Computed values

SiI4 adsorbed on a β-Si3N4(0001) surface terminated with 6.0 NH2 nm⁻² and 6.0 NH nm⁻², coverage 0.67 per nm², intact; r2SCAN+rVV10; closest H···I hydrogen-bonding contact, surface N-H as donor 2.92 angstrom; largest adsorption-induced change in I-Si bond length 0.022 angstrom
TiN(001)–amorphous Al2O3–TiN(001) junction, model's 17 O atoms bonded to three Al and one Ti in the amorphous Al2O3 in a stack; PBEsol on r2SCAN geometries (remark: atoms' shifts narrowly missed their lab check; one small model of the interface; the stack has a lower, rebuilt form; the shift's zero is unsure by a few tenths of an eV); mean initial-state ΔE_B(O 1s) relative to the mean E_B at 3–5.5 Å from the metal in amorphous Al2O3 0.15 eV; minimum initial-state ΔE_B(O 1s) relative to the mean E_B at 3–5.5 Å from the metal in amorphous Al2O3 -0.28 eV; O 1s ΔBE (initial state, max) vs. the a-Al2O3 average at 3–5.5 Å from the metal 0.69 eV
H_O (one H on an O site) in amorphous In-Ga-Zn oxide with In:Ga:Zn = 1:3:2, charge 0, with H bonded to Zn at 1.65 Å, In at 2.16 Å, and 2.81 Å from the nearest O; r²SCAN (remark: a learned potential made the glass); H Bader charge -0.42 e
2H-MoSe2 (P63/mmc), Sb on Mo's site; HSE (remark: a charge may not be stable; this method missed its lab check); lowest stable defect charge state -2 e
SiOCH, modeled as methylated amorphous SiO2 with 2.8 Si-CH3 and 1.4 OH per nm², reaction O-H* + RuCpEt(CO)2 → O-RuEt(CO)2* + CpH (RuCpEt(CO)2 = dicarbonyl(cyclopentadienyl)(ethyl)ruthenium), 1.45 nm² cell; ωB97M-V//r2SCAN+rVV10 (remark: r2SCAN+rVV10 missed its lab check on barriers; one patch of a glass that a learned potential made; the slab may have a lower form); activation barrier from the adsorbed state 1.60 eV; E_TS relative to the separated reactants 0.83 eV
SF4 adsorbed on silicon (100)-(2×1) terminated with one H per dimer atom, coverage 0.85 per nm², intact; ωB97M-V//r2SCAN+rVV10 (remark: not checked against measurements; at best metastable, as a reacted form is lower in r2SCAN+rVV10); E_ad (negative values indicate attraction to the surface) -0.30 eV
a Si dangling bond (backed by one Ge, one O and one Si) near the interface of HfO2/SiO2 on Si0.5Ge0.5(001) strained to Si, 0.7 Å into the Si0.5Ge0.5 from interface 1, the upper (001) face of Si0.5Ge0.5 against SiO2, total charge 0, reaction: Si• + H2 → Si-H + H; LC-ωPBE (remark: one path at one site in one model; the released atom ends up bonded, not free; the same calculation in HSE06 missed its lab check); E_a,fwd 1.20 eV; activation energy for the reverse reaction, E_a,r 1.03 eV; energy difference between final and initial states, E_f − E_i 0.17 eV
gas-phase dissociative electron attachment e⁻ + Hf(EtCp)(NMe2) → Hf(NMe2) + EtCp⁻; B2GP-PLYP-D3(BJ)//ωB97X-D3(BJ) (remark: not checked against measurements); minimum energy thermochemically required for the reaction at 0 K 2.50 eV
Mo6NaSe8 (#148), r2SCAN structure; r²SCAN; G/A (ballistic) across (0001) 0.130 ×10¹⁵ S/m²; G/A (ballistic) across (10-10) 0.176 ×10¹⁵ S/m²; G/A (ballistic) across (11-20) 0.170 ×10¹⁵ S/m²; G/A (ballistic) across (10-11) 0.151 ×10¹⁵ S/m²
α-Al2O3, Al(i) center, charge +2, spin 1/2, about C3 symmetry, nucleus: Al with 3 O at 1.77 Å and 1 Al at 2.25 Å, with the most spin; HSE (remark: this charge is never the stable one); aluminum-27 nuclear quadrupole coupling eQV_zz/h -17.6 MHz; η 0.00; Voronoi spin population of the atom 0.344 electrons; site-projected net spin of s character (PAW sphere) 0.139 electrons; l = 1 component of the spin population in the atom's PAW sphere 0.117 electrons; d contribution to the site's PAW-sphere spin magnetisation 0.017 electrons
an adlayer of C2H5 on Al/Co-terminated CoAl(110), 0.91 nm² cell; rev-vdW-DF2 (remark: not checked against measurements; a forced packing, past saturation); ΔE_f per adsorbate at 9.9 nm^-2 vs. CH4(g) and H2(g), mean 2.10 eV; ΔE_f per adsorbate at 11.0 nm^-2 vs. CH4(g) and H2(g), mean 2.48 eV
zinc-blende SiGe (F-43m), Mn on Si's site, an ordered alloy, net spin 3 μB at charge 0 and 4 μB at charge -1; DD-r2SCAN (remark: may be a broken-symmetry spin state; such values missed their lab check); photon energy of vertical emission on electron capture at charge 0, if radiative 0.62 eV; E_opt (vertical), electron photoionization to the conduction band from charge -1 0.76 eV; E_em^vert (h⁺ capture, initial q = -1) 0.34 eV; vertical valence-band-to-defect transition energy, initial charge 0 0.48 eV
a-InGaO (In:Ga = 2:1), O atom (bonded to 1 In and 2 Ga; 2.71 Å from the defect) at interstitial H (charge -1; as H on metal; nearest metals Ga at 1.8 Å, In at 1.8 Å, In at 2.9 Å, Ga at 3.0 Å and Ga at 3.3 Å); HSE06 on r2SCAN geometries (remark: such values missed their lab check; a learned potential made the glass; usually not the lowest form at this charge); ¹⁷O quadrupolar coupling constant C_Q 4.89 MHz
near-interface V_N, Si3N4 on the polar faces of Al0.25Ga0.75N, 5.3 Å into the amorphous Si3N4 from interface 2, the N face, (000-1), of Al0.25Ga0.75N against Si3N4, at a site bonded to 3 Si; HSE (remark: one site in one model; this method missed its lab check); isotropic hyperfine coupling constant A_iso of the 29Si nucleus with the most spin density, charge state 0 -627.5 MHz
gaseous GaMeI2, name: diiodo(methyl)gallium; ωB97M-V//ωB97X-D3(BJ); E(cation//cation) − E(cation//neutral) -0.57 eV; energy change on structural relaxation of the anion after vertical electron attachment -1.35 eV
Mo(110) (clean surface), pivalic acid adsorbed, 1.12 nm² cell, gas at 10 Pa; transition-state theory on rev-vdW-DF2//r2SCAN+rVV10 (remark: this method missed its lab check on desorption); log10 θ_eq of the intact molecule at 250 °C, neglecting reactions 0.0